DFT results

compound	space group	case	functional	result	experiment
Hf2Lu4N2O7	C2/m	-	r²SCAN	mass density 10.48 g/cm^3; energy above the convex hull of competing phases 83 meV per atom; cohesive energy Ec 7.26 eV atom⁻¹	-
GaMnO6Sc2	R3m	-	r²SCAN	mass density 4.68 g/cm^3; cohesive energy Ec 6.05 eV atom⁻¹	-
SrIr2PtIn4	P4/mmm	-	r²SCAN	mass density 10.47 g/cm^3; energy above the convex hull of competing phases 11 meV per atom; cohesive energy Ec 4.40 eV atom⁻¹; total DOS at the Fermi energy 0.49 per eV per atom	-
Li2P2Ti	P-3m1	-	r²SCAN	mass density 2.66 g/cm^3; energy above the convex hull of competing phases 69 meV per atom; cohesive energy Ec 3.82 eV atom⁻¹; total DOS at the Fermi energy 0.148 per eV per atom	-
CsBa2Br5	I4/mcm	-	r2SCAN+rVV10	mass density 4.58 g/cm^3; energy above the convex hull of competing phases 24 meV per atom; cohesive energy Ec 3.99 eV atom⁻¹	CsBa2Br5 (P21/c): density 4.48 g/cm³ (single crystal, Eu-doped)
Mn5Ni2O12	P-1	-	PBE	mass density 5.06 g/cm^3; energy above the convex hull of competing phases 38 meV per atom; cohesive energy Ec 4.97 eV atom⁻¹	-
NaLuW2O8	C2/c	-	r²SCAN	mass density 7.59 g/cm^3; energy above the convex hull of competing phases 15 meV per atom; cohesive energy Ec 6.36 eV atom⁻¹	-
Ge5I10Sn2Te2	P-3m1	-	r2SCAN+rVV10	mass density 5.31 g/cm^3; energy above the convex hull of competing phases 27 meV per atom; cohesive energy Ec 2.76 eV atom⁻¹	-
Li2MgSb2Zn	P-4m2	-	r²SCAN	mass density 4.21 g/cm^3; energy above the convex hull of competing phases 18 meV per atom; cohesive energy Ec 2.46 eV atom⁻¹	-
KLiMn2O5	P1	-	PBEsol	mass density 3.58 g/cm^3	-
CrFeH2O4	Fdd2	-	r²SCAN	mass density 4.50 g/cm^3; energy above the convex hull of competing phases 21 meV per atom; cohesive energy Ec 4.69 eV atom⁻¹	-
BeSiN2 (beryllium silicon nitride)	R3m	-	r²SCAN	mass density 3.22 g/cm^3; cohesive energy Ec 5.74 eV atom⁻¹	BeSiN2 (wurtzite, P63mc): density 3.12 g/cm³ (pycnometric)
Fe2O5V	C2/c	-	r2SCAN+U	mass density 4.10 g/cm^3; energy above the convex hull of competing phases 49 meV per atom	-
CuNb2S4	Pmc21	-	r2SCAN+rVV10	mass density 4.96 g/cm^3; energy above the convex hull of competing phases -25 meV per atom; cohesive energy Ec 5.42 eV atom⁻¹; total DOS at the Fermi energy 0.34 per eV per atom	-
F7PdRu	Cccm	-	r2SCAN+rVV10	mass density 4.08 g/cm^3; energy above the convex hull of competing phases 78 meV per atom; cohesive energy Ec 3.62 eV atom⁻¹	-
Cs8Te	Fm-3m	no spin	PBE	mass density 2.10 g/cm^3; cohesive energy Ec 1.22 eV atom⁻¹; total DOS at the Fermi energy 0.75 per eV per atom	-